With HISS, we obtain for hafnium at the indium position adjacent to an oxygen vacancy defect (Hf_In–Vac_O) in IGZO (P2/m, No. 10) (ordered cation sublattice, In site [6 O, avg. 2.19 Å] and O site [1 Ga + 3 In, avg. 2.15 Å], net moment 0 μB (charge +3) and 1 μB (charge +2)) (remark: one charge is never the lowest (negative U); the pair isn't bound at some charges; from an extrapolated curve; such values missed their lab check) a relaxation energy (charge +2, from the geometry of charge +3) of 1.03 eV and a Huang Rhys factor (charge +2, from the geometry of charge +3) of 41. Calculations on the reaction O-GaMe2* + NH3 → O-GaMe(NH2)* + CH4 (co-reactant's ligand exchange; following O-H* + GaMe3 → O-GaMe2* + CH4; the grafted Ga is bonded to one O and one OH of the surface) on hydroxylated α-cristobalite SiO2(101) with 4.9 single silanols per nm² (1.63 nm² simulation cell) with r2SCAN+rVV10 yield a lower bound on the transition state's imaginary frequency of 694 cm-1. Calculations on a free-standing 5.06 nm thick (110) film of Cu (Fm-3m) (40 atomic layers) with DFT-r2SCAN yield a density of states at the Fermi level of 0.301 states/(eV atom). With DFT-r2SCAN, we obtain for interstitially dissolved oxygen at the asymmetric 22° boundary between (10 -9 -1 7) and (5 -11 6 7) facing planes in hcp ruthenium (136 sites prescreened with a machine-learned potential, this one at rank 11 from the most stable, 0.84 solute atoms per square nanometre) (remark: the solute changed the boundary's structure) a shortest O-Ru distance of 1.94 Å, a Bader charge of the O solute of -0.98 e and a Voronoi volume of the O solute of 11.9 Å³. With HSE06 ΔSCF on r2SCAN+rVV10 geometries, we obtain for a surface Hf atom (bonded to 6 O, and to N of the adsorbate; 3.3 Å below the adsorbate-free surface's top heavy atom) beside intact adsorbed 1,2,4-triazole on amorphous HfO2 with 6.7 OH per nm² (coverage 0.84 per nm²) (remark: its lab check passed, but had no case like this; one small patch, and a learned potential made the glass; its calibration, in a metal, may not carry over; less sure for a transition metal in a compound) a core-level Hf 4f7/2 binding energy (from the vacuum level of the adsorbate-free surface, calibrated to one measured line) of 20.80 eV. With HISS + one-dimensional multiphonon theory with HSE06 coupling, we obtain for manganese at the silicon position (Mn_Si) in 4H-silicon carbide (quasi-cubic Si site, spin moment 3 μB in charge state 0 and 4 μB in charge state -1) (remark: from an extrapolated curve; other routes probably dominate; such values missed their lab check badly, and real capture can be far faster) a direct multiphonon capture cross-section at 300 K (electron capture at charge 0) of 1.4e-24 cm² and a direct multiphonon capture cross-section at 300 K (hole capture at charge -1) of 8.8e-20 cm². With r2SCAN+rVV10, we obtain for the 180° domain wall parallel to (21-30) in Al0.630Sc0.370N (wurtzite, P6_3mc) (IDB* structure, kink-kink separation 2.5 cells, kink-mediated wall motion using the existing kinks, one random occupation of 216 sites) a mean bond length of Al (inside a domain) of 1.915 Å, a mean bond length of Sc (inside a domain) of 2.075 Å, a mean bond length of Al (at the wall) of 1.918 Å and a mean bond length of Sc (at the wall) of 2.078 Å. Calculations on LiCu2Ge (Fm-3m) (averaged over orientations, single crystal with fully diffuse surfaces) with PBEsol + a Boltzmann size-effect model (remark: not checked against measurements; its bulk resistivity comes from a calculation that missed its lab check) yield a thin-film resistivity at 295 K (5 nm thick) of 15.2 μΩ cm, a thin-film resistivity at 295 K (10 nm thick) of 11.1 μΩ cm, a thin-film resistivity at 295 K (20 nm thick) of 8.88 μΩ cm and a thin-film resistivity at 295 K (50 nm thick) of 7.48 μΩ cm. Calculations on the reaction H* + H* → H2(g) (recombinative desorption) at the two atoms of one dimer (Si-H and Si-H) on H-terminated Si(001)-(2×1) under +1.5% biaxial strain (2.44 nm² simulation cell) with rev-vdW-DF2//r2SCAN+rVV10 (remark: r2SCAN+rVV10 missed its lab check on barriers) yield an activation barrier of 2.51 eV and a reverse barrier (from the adsorbed products) of 0.60 eV. Calculations on Mo(NH2)F5 on β-Mo2N(001) with both Mo and N atoms in the terminating layer with RPBE//rev-vdW-DF2 (remark: the same calculation in rev-vdW-DF2 missed its lab check) yield a formation energy (against Mo(s), HF(g), NH3(g) and H2(g)) of -3.59 eV. With ωB97M-V with measured sublimation enthalpies, we obtain for the reaction 2 MoOF4(g) + 3 HCHO(g) → Mo(s) + MoO2F2(g) + 3 CO(g) + 6 HF(g) (remark: this method missed its lab check) a reaction enthalpy at 298 K of 0.35 eV. Calculations on the reaction Ti(N(CH3)2)2Cp(NH)* → Ti(HN(CH3)2)(N(CH3)2)CpN* on N/Ti-terminated TiN(100) with harmonic transition-state theory on RPBE//rev-vdW-DF2 (remark: a much lower path may exist) yield a log10 of the forward rate constant in s⁻¹ (200 °C) of 10.3, a log10 of the forward rate constant in s⁻¹ (300 °C) of 11.1, a log10 of the forward rate constant in s⁻¹ (400 °C) of 11.7 and a log10 of the backward rate constant in s⁻¹ (300 °C) of 13.1.